First-principles data

formula	case	functional	remark	result
F on O's site in amorphous In-Ga-Zn oxide (In:Ga:Zn = 1:3:2)	at an O site originally bonded to Ga at 1.87 Å, In at 2.07 Å, In at 2.07 Å	DFT-HSE06	a learned potential made the glass; not checked against measurements; one site in one model	O vacancy filling energy relative to ½F₂ (q = 0 empty, q = +1 filled, EF at the CBM, negative if exothermic) -3.66 eV; O vacancy filling energy relative to ½F₂ (q = +2 empty, q = +1 filled, EF at the CBM, negative if exothermic) -5.21 eV
F on O's site in amorphous In-Ga-Zn oxide (In:Ga:Zn = 1:2:1)	at an O site originally bonded to Ga at 1.84 Å, Ga at 1.87 Å, Zn at 2.33 Å	HISS	a learned potential made the glass; not checked against measurements; one site in one model	O vacancy filling energy relative to ½F₂ (q = 0 empty, q = +1 filled, EF at the CBM, negative if exothermic) -4.46 eV; O vacancy filling energy relative to ½F₂ (q = +2 empty, q = +1 filled, EF at the CBM, negative if exothermic) -5.39 eV
fluorine substituting for oxygen in amorphous indium gallium zinc oxide (In:Ga:Zn = 1:1:4)	site: O, original bond lengths: O–Ga 1.84 and 1.88 Å, O–Zn 2.02 and 2.25 Å	HISS	a learned potential made the glass; not checked against measurements; one site in one model; includes a lasting rearrangement of the glass	O vacancy filling energy relative to ½F₂ (q = 0 empty, q = +1 filled, EF at the CBM, negative if exothermic) -4.57 eV; O vacancy filling energy relative to ½F₂ (q = +2 empty, q = +1 filled, EF at the CBM, negative if exothermic) -5.25 eV
nitrogen substituting for oxygen in amorphous indium gallium zinc oxide (In:Ga:Zn = 2:1:2)	O site originally coordinated by Zn (2.01 Å) and three In (2.08, 2.19 and 2.24 Å)	DFT-HSE06	a learned potential made the glass; not checked against measurements, and a related check on crystals missed; one site in one model	O vacancy filling energy relative to ½N₂ (q = 0 empty, q = -1 filled, EF at the CBM, negative if exothermic) 0.28 eV; O vacancy filling energy relative to ½N₂ (q = +2 empty, q = -1 filled, EF at the CBM, negative if exothermic) -1.03 eV
F on O's site in amorphous In-Ga-Zn oxide (In:Ga:Zn = 2:3:1)	at an O site originally bonded to Ga at 1.88 Å, Ga at 2.02 Å, Zn at 2.12 Å, In at 2.22 Å	HISS	a learned potential made the glass; not checked against measurements; one site in one model	O vacancy filling energy relative to ½F₂ (q = 0 empty, q = +1 filled, EF at the CBM, negative if exothermic) -4.68 eV; O vacancy filling energy relative to ½F₂ (q = +2 empty, q = +1 filled, EF at the CBM, negative if exothermic) -4.70 eV
substitutional F on the O site in amorphous Ga-Zn-O (Ga:Zn = 2:1)	at the oxygen site whose three bonds to gallium measured 1.86, 1.92 and 2.02 Å before defect formation	DFT-r2SCAN	a learned potential made the glass; not checked against measurements; one site in one model	O vacancy filling energy relative to ½F₂ (q = 0 empty, q = +1 filled, EF at the CBM, negative if exothermic) -4.87 eV; O vacancy filling energy relative to ½F₂ (q = +2 empty, q = +1 filled, EF at the CBM, negative if exothermic) -4.69 eV
chlorine substituting for oxygen in amorphous indium gallium zinc oxide (In:Ga:Zn = 1:4:1)	parent site O, CN = 3: Ga (1.82 Å), Zn (1.96 Å), In (2.08 Å)	HISS	a learned potential made the glass; not checked against measurements; one site in one model	O vacancy filling energy relative to ½Cl₂ (q = 0 empty, q = +1 filled, EF at the CBM, negative if exothermic) -1.02 eV; O vacancy filling energy relative to ½Cl₂ (q = +2 empty, q = +1 filled, EF at the CBM, negative if exothermic) -3.46 eV
fluorine substituting for oxygen in amorphous InGaZnO₄	O site originally coordinated by Ga (1.83 Å) and three In (2.11, 2.18 and 2.27 Å)	HSE06 (relaxed in HSE06)	a learned potential made the glass; not checked against measurements; one site in one model	O vacancy filling energy relative to ½F₂ (q = 0 empty, q = +1 filled, EF at the CBM, negative if exothermic) -4.31 eV; O vacancy filling energy relative to ½F₂ (q = +2 empty, q = +1 filled, EF at the CBM, negative if exothermic) -4.98 eV
nitrogen substituting for oxygen in amorphous Ga₂O₃	at the oxygen site whose three bonds to gallium measured 1.81, 1.89 and 1.90 Å before defect formation	HSE06 (relaxed in HSE06)	a learned potential made the glass; not checked against measurements, and a related check on crystals missed; one site in one model	O vacancy filling energy relative to ½N₂ (q = 0 empty, q = -1 filled, EF at the CBM, negative if exothermic) -0.29 eV; O vacancy filling energy relative to ½N₂ (q = +2 empty, q = -1 filled, EF at the CBM, negative if exothermic) -3.38 eV
substitutional N on the O site in amorphous In-Zn-O (In:Zn = 1:1)	O site with Zn–O bonds of 1.95 and 2.08 Å and In–O bonds of 2.07 and 2.14 Å before substitution	HISS	a learned potential made the glass; not checked against measurements, and a related check on crystals missed; one site in one model	O vacancy filling energy relative to ½N₂ (q = 0 empty, q = -1 filled, EF at the CBM, negative if exothermic) 0.09 eV; O vacancy filling energy relative to ½N₂ (q = +2 empty, q = -1 filled, EF at the CBM, negative if exothermic) -0.78 eV
nitrogen substituting for oxygen in amorphous indium gallium zinc oxide (In:Ga:Zn = 3:2:1)	on a host O site, original nearest neighbours Ga (1.86 Å), Ga (1.95 Å) and In (2.15 Å)	DFT-HSE06	a learned potential made the glass; not checked against measurements, and a related check on crystals missed; one site in one model	O vacancy filling energy relative to ½N₂ (q = 0 empty, q = -1 filled, EF at the CBM, negative if exothermic) -0.24 eV; O vacancy filling energy relative to ½N₂ (q = +2 empty, q = -1 filled, EF at the CBM, negative if exothermic) 0.39 eV
F on O's site in amorphous In-Zn oxide (In:Zn = 1:2)	mean over sites	DFT-HSE06	a learned potential made the glass; not checked against measurements; the sites that gave a value needn't be typical	O vacancy filling energy relative to ½F₂ (q = 0 empty, q = +1 filled, EF at the CBM, negative if exothermic) -4.37 eV